crystal & case & functional & remark & core-level Ga 2p binding-energy shift (relative to its element's mean in the defect-free film) [eV] \\
\hline
non-crystalline In-Ga oxide of metal composition In:Ga = 2:1 & Ga atom (with a share of the trapped electrons; neighbours O at 1.86, 1.88 and 1.89 Å; nearest metal In at 2.86 Å; 1.56 Å from the defect) at an O vacancy (charge 0; the missing O was bonded to 2 In and 1 Ga; nearest metals Ga at 1.6 Å, In at 1.9 Å, In at 2.6 Å, Ga at 3.1 Å and In at 3.6 Å) & r2SCAN ΔSCF & not checked against measurements; a learned potential made the glass & -0.55 \\